Simulation summary

crystal  space group  method  result
trigonal Ba3Mg2Au4Ga2  P-3m1, #164  DFT-r2SCAN  states at Fermi level with spin-orbit coupling 0.55 per eV per atom
trigonal Co2RuIr2  P-3m1, #164  DFT-r2SCAN  states at Fermi level with spin-orbit coupling 0.81 per eV per atom; cohesive energy with spin-orbit coupling 5.60 eV/atom
La2Pd4AuSb3  P-4m2  DFT-r2SCAN  states at Fermi level with spin-orbit coupling 0.36 per eV per atom
monoclinic Mg4IrIn  C2/c, #15  DFT-r2SCAN  states at Fermi level with spin-orbit coupling 0.42 per eV per atom
rhombohedral Pt6Zn8Al  R-3, #148  DFT-r2SCAN  states at Fermi level with spin-orbit coupling 0.35 per eV per atom; cohesive energy with spin-orbit coupling 3.59 eV/atom
cubic TiTaVIr  F-43m, #216  DFT-r2SCAN  states at Fermi level with spin-orbit coupling 0.64 per eV per atom; cohesive energy with spin-orbit coupling 6.36 eV/atom
Ni2VSn  C2/m  DFT-r2SCAN  states at Fermi level with spin-orbit coupling 0.61 per eV per atom
cubic Ru2ZnSn  Fm-3m, #225  DFT-r2SCAN  states at Fermi level with spin-orbit coupling 0.86 per eV per atom